First-principles data

We ran r²SCAN+D3(BJ)-ATM+SOC on LuBS<sub>3</sub> (C2/m) and found that its CBM effective mass is 0.84 m_0. We ran HSE06 on In<sub>2</sub>Cu<sub>2</sub>STe<sub>3</sub> (C2) and found that its CBM effective mass is 0.10 m_0. When Sr<sub>4</sub>SbTe<sub>2</sub>Cl (I4/mmm) is calculated with TM (remark: doubtful), the CBM effective mass is 0.37 m_0. We ran r2SCAN on RhAgNa<sub>2</sub>Cl<sub>6</sub> (R3) (remark: doubtful) and found that its CBM effective mass is 4.31 m_0. We ran PBEsol on PtCsFrH<sub>2</sub> (Cmcm) and found that its CBM effective mass is 0.34 m_0. We ran WC on In<sub>4</sub>CsCl<sub>5</sub> (I4/m) and found that its CBM effective mass is 0.61 m_0. When NaRbO2 (Imm2) is calculated with MS-PBEl, the CBM effective mass is 0.76 m_0. When RbCdSbCl6 (P312) is calculated with OFR2 (remark: doubtful), the CBM effective mass is 1.15 m_0. When PbCsBr<sub>2</sub>Cl (Cmc2<sub>1</sub>) is calculated with r2SCAN, the CBM effective mass is 0.61 m_0. We ran PBEsol on Pb4GeTe5 (Immm) and found that its CBM effective mass is 0.12 m_0. When W<sub>2</sub>HgZn<sub>3</sub>O<sub>8</sub> (P1) is calculated with PBEsol, the CBM effective mass is 0.60 m_0. When Pb2MgS3 (P-3m1) is calculated with PBEsol, the CBM effective mass is 0.27 m_0. We ran PBEsol on VGa<sub>3</sub>O<sub>7</sub> (R3m) (remark: doubtful) and found that its CBM effective mass is 4.97 m_0. When ScGaInP<sub>3</sub> (P6<sub>3</sub>mc) is calculated with HSE06, the CBM effective mass is 0.49 m_0. When Ge2AsPSe2 (P-1) is calculated with r2SCAN (remark: doubtful), the CBM effective mass is 0.58 m_0. We ran PBEsol on ordered Ga<sub>0.8</sub>Al<sub>0.2</sub>P (I-4) (remark: doubtful) and found that its CBM effective mass is 0.34 m_0.